First-principles data

Compound & Space group & Case & Theory & Remark & Result \\
\hline
chalcopyrite silver aluminum telluride & - & - & r2SCAN-L & - & m$_{h}$* (harmonic average over directions) 0.339 m_e \\
Rb2GeClBr5 & I4mm & +2.4% biaxial strain in the (001) plane, other dimensions held & DFT (PBEsol) & doubtful & m$_{h}$* (harmonic average over directions) 1.201 m_e \\
C$_{10}$H$_{6}$Te$_{2}$ & P-1 & under 0.5 GPa pressure & PBEsol+D3(BJ) & - & m$_{h}$* (harmonic average over directions) 1.843 m_e \\
chlorogermane & Cmc2$_{1}$ & - & MGGAC & doubtful & m$_{h}$* (harmonic average over directions) 1.712 m_e \\
Sr$_{2}$ZrTiO$_{6}$ & P4/mmm & - & revTPSS & - & m$_{h}$* (harmonic average over directions) 1.259 m_e \\
magnesium scandium sulfide & R-3m & +1.8% shear deformation between [11-20] and [1-100] & r2SCAN+D3(BJ) & - & m$_{h}$* (harmonic average over directions) 1.720 m_e; E$_{strain}$ 0.412 meV/atom; shear stress 0.314 GPa \\
La$_{2}$CCl$_{2}$ & P-3m1 & at the lattice parameters of Gd$_{2}$CCl$_{2}$ & r2SCAN+SOC & - & m$_{h}$* (harmonic average over directions) 1.375 m_e \\
In$_{2}$AlP$_{2}$As & P3m1 & (0001) biaxial strain, ε = +0.8% & LAK & - & m$_{h}$* (harmonic average over directions) 0.264 m_e \\
YAuOS & Cmme & - & OFR2 & - & m$_{h}$* (harmonic average over directions) 0.305 m_e \\
C$_{22}$H$_{8}$S$_{6}$ & P-1 & - & DFT (LDA) & - & m$_{h}$* (harmonic average over directions) 4.565 m_e \\
In$_{3}$Sc$_{2}$N$_{5}$ & C2/m & - & DFT (r2SCAN) & - & m$_{h}$* (harmonic average over directions) 0.461 m_e \\
C$_{3}$H$_{6}$Cl$_{6}$Si$_{3}$ & P-1 & under 1 GPa pressure & rev-vdW-DF2 & - & m$_{h}$* (harmonic average over directions) 2.696 m_e \\
BaCaMg$_{4}$As$_{4}$ & Cmme & - & DFT (r2SCAN) & doubtful & m$_{h}$* (harmonic average over directions) 0.445 m_e \\
FrKMnF5 & Pmmm & - & DFT (r2SCAN) & doubtful & m$_{h}$* (harmonic average over directions) 2.649 m_e \\
hexagonal strontium nickelate & - & under uniaxial strain of +3% in the [1-100] direction & DFT (r2SCAN) & doubtful & m$_{h}$* (harmonic average over directions) 3.921 m_e \\
Sr$_{3}$Pb$_{5}$O$_{8}$ & I4mm & - & DFT (PBEsol) & doubtful & m$_{h}$* (harmonic average over directions) 1.809 m_e \\